Crystal, Space group, System, Theory, Remark, Result
tetragonal ScPdCuGe₂, "I4̄m2, tetragonal", "-3.6% biaxial strain in (001), no Poisson relaxation", SevenNet-l3i5 (machine-learned potential), -, E_strain 33.27 meV per atom; half-trace of the in-plane stress tensor (compression negative) -9.773 GPa
trigonal Mg₂Al₂Te₄Se, "P3̄m1, trigonal", +0.5% strain applied along the [11̄00] axis, PET-OMAD-S+D3(BJ) (machine-learned potential), -, E_strain 0.091 meV per atom; σ_uniaxial (tensile > 0) 0.252 GPa
orthorhombic Sc₂InN₃, "Immm, orthorhombic", "uniaxially strained by +3% along [100], zero transverse strain", PET-OMAD-S (machine-learned potential), -, E_strain 11.68 meV per atom; σ_uniaxial (tensile > 0) 10.44 GPa
orthorhombic ordered Cd₀.₄Zn₀.₆S₀.₄Se₀.₆, "Imm2, orthorhombic", "(001) biaxial strain, ε = +1.5%", r²SCAN, -, E_strain 2.126 meV per atom; half-trace of the in-plane stress tensor (compression negative) 0.948 GPa
rhombohedral B₂PSb, "R3m, rhombohedral", +1% strain applied along the [112̄0] axis, SevenNet-l3i5+D3(BJ) (machine-learned potential), -, E_strain 0.786 meV per atom; σ_uniaxial (tensile > 0) 1.733 GPa
hexagonal GaBNAs, "P6̄m2, hexagonal", "(0001) biaxial strain, ε = +1%", PET-OMAD-S+D3(BJ) (machine-learned potential), -, E_strain 4.790 meV per atom; half-trace of the in-plane stress tensor (compression negative) 4.963 GPa
defect chalcopyrite MnGa₂Se₄, -, "(001) biaxial strain, ε = -2.4%", PET-OMat-S (machine-learned potential), -, E_strain 4.041 meV per atom; half-trace of the in-plane stress tensor (compression negative) -1.082 GPa
zinc-blende GaN, F-43m, "+2.4% biaxial strain in the (110) plane, other dimensions held", Stillinger-Weber (force field), -, E_strain 19.61 meV per atom; half-trace of the in-plane stress tensor (compression negative) 10.97 GPa
monoclinic ordered Sc₀.₄In₀.₂Al₀.₄N, "C2/m, monoclinic", "+2% biaxial strain in (001), no Poisson relaxation", PET-OMat-S (machine-learned potential), -, E_strain 11.60 meV per atom; half-trace of the in-plane stress tensor (compression negative) 8.285 GPa
half-Heusler LiZnAs, -, -1% strain applied along the [110] axis, SCAN+rVV10, -, E_strain 0.668 meV per atom; σ_uniaxial (tensile > 0) -1.358 GPa
orthorhombic BaO₂, "Cmcm, orthorhombic", -1.2% strain applied along the [010] axis, GAM, doubtful: it relaxed to a cell whose proportions differ from the given one's by over 8%, E_strain 0.161 meV per atom; σ_uniaxial (tensile > 0) -0.070 GPa
Zn3WN4, I-42m, -2% biaxial strain in the (100) plane, PET-OMat-S (machine-learned potential), -, E_strain 5.839 meV per atom; half-trace of the in-plane stress tensor (compression negative) -3.740 GPa
monoclinic KGaSe₂, "C2/c, monoclinic", "(001) biaxial strain, ε = +2.4%", DFT-LDA, -, E_strain 3.477 meV per atom; half-trace of the in-plane stress tensor (compression negative) 0.780 GPa
tetragonal Ga₄BAs₅, "I4̄m2, tetragonal", -1% strain applied along the [100] axis, r2SCAN+D4, -, E_strain 0.918 meV per atom; σ_uniaxial (tensile > 0) -1.444 GPa
gamma-H₄NBr, -, +0.75% strain applied along the [100] axis, r2SCAN+D3(BJ), -, E_strain 0.046 meV per atom; σ_uniaxial (tensile > 0) 0.180 GPa
β-GaSe, P63/mmc, "+2% biaxial strain in the (10-10) plane, other dimensions held", r2SCAN+D3(BJ), -, E_strain 4.378 meV per atom; half-trace of the in-plane stress tensor (compression negative) 1.342 GPa